| compound | symmetry | case | functional | result |
|---|---|---|---|---|
| MgLuAlO4 | Imma | - | r2SCAN | longest distance from Al to its first shell of neighbours 2.010 Å |
| ordered AlAs0.25Sb0.75 | Amm2, no. 38 | pressure: 2 GPa | r2SCAN | longest distance from Al to its first shell of neighbours 2.659 Å; change in volume -3.095 % |
| Al3Fe6Si2V | Cmmm, no. 65 | +1.6% strain applied along the [001] axis | r2SCAN | longest distance from Al to its first shell of neighbours 2.865 Å; mean transverse strain -0.380 % |
| aluminum telluride | Cc, no. 9 | pressure: 1.5 GPa | r2SCAN | longest distance from Al to its first shell of neighbours 2.663 Å; change in volume -4.750 % |
| Al2InN3 | Imm2, no. 44 | (001) biaxial strain, ε = +3.6% | r2SCAN | longest distance from Al to its first shell of neighbours 1.937 Å; strain normal to the (001) plane -4.353 % |
| ordered Ga0.25Al0.75As0.75Sb0.25 | Cm, no. 8 | (100) biaxial strain, ε = -1.5% | HSE06 | longest distance from Al to its first shell of neighbours 2.641 Å; strain normal to the (100) plane 0.746 % |
| ordered Sc0.25Ga0.25Al0.5N | Cmmm, no. 65 | -1.5% strain applied along the [100] axis | HSE06 | longest distance from Al to its first shell of neighbours 2.117 Å; mean transverse strain 0.333 % |
| AlBNP | Pmm2, no. 25 | - | r2SCAN | longest distance from Al to its first shell of neighbours 1.910 Å |
| ordered Sc0.25Al0.75N | Amm2, no. 38 | pressure: 20 GPa | r2SCAN | longest distance from Al to its first shell of neighbours 1.902 Å; change in volume -8.536 % |
| aluminum niobate | Pnc2, no. 30 | +0.8% strain applied along the [100] axis | HSE06 | longest distance from Al to its first shell of neighbours 1.995 Å; mean transverse strain -0.198 % |
| ordered AlP0.5As0.5 | Pmc21, no. 26 | pressure: 6 GPa | r2SCAN | longest distance from Al to its first shell of neighbours 2.407 Å; change in volume -6.119 % |
| ordered HgIn0.5Al0.5I2 | P1, no. 1 | (001) biaxial strain, ε = +2.25% | PBEsol | longest distance from Al to its first shell of neighbours 2.588 Å; strain normal to the (001) plane -0.920 % |
| ordered AlP0.75As0.25 | Amm2, no. 38 | (010) biaxial strain, ε = -1.5% | r2SCAN | longest distance from Al to its first shell of neighbours 2.424 Å; strain normal to the (010) plane 0.954 % |
| AlB2PAs2 | Imm2 | - | r2SCAN | longest distance from Al to its first shell of neighbours 2.433 Å |
| ordered AlP0.5Sb0.5 | Pmc21, no. 26 | - | r2SCAN | longest distance from Al to its first shell of neighbours 2.663 Å |
| ordered InAl0.5Ga0.5Se3 | P1, no. 1 | pressure: 6 GPa | r2SCAN | longest distance from Al to its first shell of neighbours 2.407 Å; change in volume -13.44 % |
| InAlB2N4 | Pm | -0.75% uniaxial strain along [001] | r2SCAN | longest distance from Al to its first shell of neighbours 1.976 Å; mean transverse strain 0.182 % |
| YCoAl2 | Cmcm | +0.5% uniaxial strain along [100] | r2SCAN | longest distance from Al to its first shell of neighbours 2.768 Å; mean transverse strain -0.171 % |
| Al2NP | Pmn21, no. 31 | pressure: 6 GPa | r2SCAN | longest distance from Al to its first shell of neighbours 1.981 Å; change in volume -4.390 % |
| AlBN2 | Cm, no. 8 | (010) biaxial strain, ε = +0.5% | rev-vdW-DF2 | longest distance from Al to its first shell of neighbours 2.135 Å; strain normal to the (010) plane -0.104 % |
| ordered In0.25Al0.75P0.5Sb0.5 | Cm, no. 8 | (001) biaxial strain, ε = -1% | HSE06 | longest distance from Al to its first shell of neighbours 2.682 Å; strain normal to the (001) plane 0.811 % |
| theta-aluminum oxide | - | -1% strain applied along the [010] axis | r2SCAN | longest distance from Al to its first shell of neighbours 1.987 Å; mean transverse strain 0.219 % |
| aluminum selenide | Cc, no. 9 | (001) biaxial strain, ε = -2% | r2SCAN | longest distance from Al to its first shell of neighbours 2.451 Å; strain normal to the (001) plane 0.713 % |